First-principles data

Crystal  Space group  Method  Result
CsPbPO$_4$  No. 62  r2SCAN shifted to the HSE06 gap with spin–orbit coupling  RI at 589 nm (along a) 1.86; n (E ∥ b, λ = 589 nm) 1.85; refractive index along the c axis at 589 nm 1.84
CsAtCl$_6$  No. 166  r2SCAN shifted to the HSE06 gap with spin–orbit coupling  ordinary refractive index at 589 nm 2.72; refractive index along the c axis at 589 nm 2.88
C18H20Cl6N2Si2  P-1  r2SCAN+rVV10 shifted to the HSE06 gap  refractive index at 589 nm for light polarized at 42° to a 1.67; index of refraction at 589 nm along a principal axis tilted 18° from b 1.78; n(589 nm) at 50° from c 1.81
Ga$_2$AlTe$_3$  No. 12  r2SCAN+rVV10 shifted to the HSE06 gap  refractive index at 589 nm for light polarized at 35° to a 3.19; n (E ∥ b, λ = 589 nm) 3.26; n(589 nm) at 51° from c 3.38
C$_{14}$H$_{16}$N$_6$NiO$_4$S$_2$  No. 2  r2SCAN+rVV10 shifted to the HSE06 gap  index of refraction at 589 nm along a principal axis tilted 20° from b 1.70; n(589 nm) at 35° from c 1.82; refractive index at 589 nm for light polarized at 18° to a 1.93
Cu$_3$NbSeS$_3$  No. 160  r2SCAN shifted to the HSE06 gap  ordinary refractive index at 589 nm 2.78; refractive index along the c axis at 589 nm 2.83
Ca$_2$AtBr$_3$  No. 166  r2SCAN shifted to the HSE06 gap with spin–orbit coupling  ordinary refractive index at 589 nm 1.90; refractive index along the c axis at 589 nm 1.89
C$_{10}$H$_2$Cl$_4$F$_3$NO$_2$  No. 2  r2SCAN+rVV10 shifted to the HSE06 gap  refractive index at 589 nm for light polarized at 48° to a 1.51; index of refraction at 589 nm along a principal axis tilted 28° from b 2.02; n(589 nm) at 34° from c 2.07
C$_{14}$H$_{14}$B$_2$CuN$_2$O$_8$S$_4$  No. 2  r2SCAN+rVV10 shifted to the HSE06 gap  refractive index at 589 nm for light polarized at 37° to a 1.70; n(589 nm) at 26° from c 2.03; index of refraction at 589 nm along a principal axis tilted 45° from b 2.26
tavorite LiCr(PO$_4$)F  -  r2SCAN+U shifted to the HSE06 gap  n(589 nm) at 9° from c 1.68; refractive index at 589 nm for light polarized at 27° to a 1.74; n (λ = 589 nm, E ⊥ ac) 1.76
C6H14N8O4  P21/c  r2SCAN+rVV10 shifted to the HSE06 gap  refractive index at 589 nm for light polarized at 29° to a 1.50; n (E ∥ b, λ = 589 nm) 1.86; n(589 nm) at 12° from c 1.88
Ba2MnInS5  Cmc21  r2SCAN+rVV10 shifted to the HSE06 gap  RI at 589 nm (along a) 1.92; n (E ∥ b, λ = 589 nm) 2.58; refractive index along the c axis at 589 nm 2.47
In2AlAs3  I-4m2  r2SCAN+rVV10 shifted to the HSE06 gap  ordinary refractive index at 589 nm 3.61; refractive index along the c axis at 589 nm 3.64
MnTaMoO$_6$  No. 102  r2SCAN+U shifted to the HSE06 gap  ordinary refractive index at 589 nm 3.55; refractive index along the c axis at 589 nm 2.55
NaLa(SeO$_4$)$_2$  No. 2  r2SCAN shifted to the HSE06 gap  n(589 nm) at 26° from c 1.73; index of refraction at 589 nm along a principal axis tilted 8° from b 1.73; refractive index at 589 nm for light polarized at 16° to a 1.78
C$_6$H$_{14}$N$_4$  No. 15  r2SCAN+rVV10 shifted to the HSE06 gap  refractive index at 589 nm for light polarized at 17° to a 1.59; n (E ∥ b, λ = 589 nm) 1.63; n(589 nm) at 18° from c 1.97
T1-phase NaNbO$_3$  -  r2SCAN shifted to the HSE06 gap  RI at 589 nm (along a) 2.34; n (E ∥ b, λ = 589 nm) 2.34; refractive index along the c axis at 589 nm 2.33
LaCuF$_6$  No. 148  r2SCAN shifted to the HSE06 gap  ordinary refractive index at 589 nm 1.63; refractive index along the c axis at 589 nm 1.65
C$_6$H$_{14}$O$_5$  No. 4  r2SCAN+rVV10 shifted to the HSE06 gap  n(589 nm) at 22° from c 1.56; refractive index at 589 nm for light polarized at 18° to a 1.57; n (E ∥ b, λ = 589 nm) 1.58
Na$_2$CdUSe$_4$  No. 10  r2SCAN+rVV10 shifted to the HSE06 gap  refractive index approximately perpendicular to (001) at a wavelength of 589 nm 2.33; refractive index at 589 nm for light polarized at 8° to a 2.55; n (E ∥ b, λ = 589 nm) 2.64
NaC$_6$O$_2$Br$_4$  No. 14  r2SCAN+rVV10 shifted to the HSE06 gap  n (E ∥ b, λ = 589 nm) 1.29; n(589 nm) at 9° from c 2.06; refractive index n for 589 nm light polarised nearly normal to the b–c plane 2.42
TlMgAlCl6  P312  r2SCAN+rVV10 shifted to the HSE06 gap  ordinary refractive index at 589 nm 1.79; refractive index along the c axis at 589 nm 1.82
BeSb$_2$O$_6$  No. 136  r2SCAN shifted to the HSE06 gap  ordinary refractive index at 589 nm 1.95; refractive index along the c axis at 589 nm 2.03
C$_6$H$_6$S$_5$  No. 14  r2SCAN+rVV10 shifted to the HSE06 gap  refractive index at 589 nm for light polarized at 31° to a 1.90; n (E ∥ b, λ = 589 nm) 2.20; n(589 nm) at 30° from c 2.48